Crystal & System & Theory & Remark & Quadrupole coupling C_Q of ⁶⁷Zn [MHz] & Field-gradient asymmetry η \\
\hline
amorphous gallium-zinc oxide (1:5 Ga:Zn) & Zn atom (bonded to 4 O; 2.84 Å from the defect) at an O vacancy holding one H (charge +1; as H on metal; the missing O was bonded to 1 Ga and 2 Zn; nearest metals Zn at 1.7 Å, Zn at 1.9 Å, Ga at 2.4 Å, Zn at 2.8 Å and Zn at 2.8 Å) & r²SCAN & such values missed their lab check; a learned potential made the glass & 20.5 & 0.26 \\